Ag8Ga [I4/mmm] / PBEsol / shear modulus (Hill average): 28.82 GPa / Young's modulus (Hill average): 79.85 GPa / elastic constant C11: 173.7 GPa / elastic constant C12: 71.96 GPa / elastic constant C13: 104.2 GPa / elastic constant C33: 138.1 GPa
Mn7 Ru1 [Im-3m] / MACE-MPA-0 (machine-learned potential) / shear modulus (Hill average): 62.88 GPa / Young's modulus (Hill average): 151.7 GPa / elastic constant C11: 110.0 GPa / elastic constant C12: 73.97 GPa / elastic constant C44: 135.1 GPa / Poisson's ratio (Hill average): 0.206
Li3 Np1 O4 [Fmmm] / SevenNet-l3i5 (machine-learned potential) / shear modulus (Hill average): 46.81 GPa / Young's modulus (Hill average): 119.1 GPa / Poisson's ratio (Hill average): 0.273 / longitudinal speed of sound in a polycrystal: 4.881 km/s / transverse speed of sound in a polycrystal: 2.728 km/s / elastic Debye temperature: 411.3 K
Ge3 Pb2 Se5 [R-3m] / PET-MAD-S 1.6 (machine-learned potential) / shear modulus (Hill average): 31.41 GPa / Young's modulus (Hill average): 79.12 GPa / elastic constant C11: 94.16 GPa / elastic constant C12: 27.95 GPa / elastic constant C13: 41.49 GPa / elastic constant C33: 83.23 GPa
Al1 As1 In2 O6 [R3] / CHGNet 0.3.0 (machine-learned potential) / shear modulus (Hill average): 25.10 GPa / Young's modulus (Hill average): 67.34 GPa / elastic constant C11: 181.6 GPa / elastic constant C12: 92.71 GPa / elastic constant C13: 41.09 GPa / elastic constant C33: 58.38 GPa
Fe6 Mn1 Ni1 [Pmm2] / PET-OMat-S (machine-learned potential) / shear modulus (Hill average): 73.64 GPa / Young's modulus (Hill average): 185.3 GPa / Poisson's ratio (Hill average): 0.258 / longitudinal speed of sound in a polycrystal: 5.269 km/s / transverse speed of sound in a polycrystal: 3.009 km/s / elastic Debye temperature: 441.6 K
Co4 Ni1 Rh3 [Pm] / SevenNet-l3i5 (machine-learned potential) / shear modulus (Hill average): 78.37 GPa / Young's modulus (Hill average): 211.5 GPa / Poisson's ratio (Hill average): 0.349 / longitudinal speed of sound in a polycrystal: 5.750 km/s / transverse speed of sound in a polycrystal: 2.767 km/s / elastic Debye temperature: 402.0 K
O1 Zn1 Zr2 [Cmcm] / SevenNet-l3i5 (machine-learned potential) / shear modulus (Hill average): 37.75 GPa / Young's modulus (Hill average): 103.5 GPa / Poisson's ratio (Hill average): 0.371 / longitudinal speed of sound in a polycrystal: 5.215 km/s / transverse speed of sound in a polycrystal: 2.361 km/s / elastic Debye temperature: 313.4 K
C2 Si1 Zr1 [P63mc] / PET-OMAD-S (machine-learned potential) / shear modulus (Hill average): 57.49 GPa / Young's modulus (Hill average): 153.9 GPa / elastic constant C11: 269.8 GPa / elastic constant C12: 80.27 GPa / elastic constant C13: 117.5 GPa / elastic constant C33: 256.8 GPa
Rb2TiBr5 [P4/mmm] / SevenNet-l3i5 (machine-learned potential) / shear modulus (Hill average): 2.80 GPa / Young's modulus (Hill average): 7.66 GPa / elastic constant C11: 17.77 GPa / elastic constant C12: 2.09 GPa / elastic constant C13: 5.39 GPa / elastic constant C33: 31.15 GPa
Cd1 I3 Na1 [R-3] / MACE-MPA-0 (machine-learned potential) / shear modulus (Hill average): 4.72 GPa / Young's modulus (Hill average): 12.94 GPa / elastic constant C11: 25.38 GPa / elastic constant C12: 14.75 GPa / elastic constant C13: 12.03 GPa / elastic constant C33: 22.23 GPa
Ba1 Br1 Se1 [Immm], on the lattice of BaSBr / PBEsol / shear modulus (Hill average): 6.19 GPa / Young's modulus (Hill average): 17.28 GPa / Poisson's ratio (Hill average): 0.396 / longitudinal speed of sound in a polycrystal: 2.740 km/s / transverse speed of sound in a polycrystal: 1.137 km/s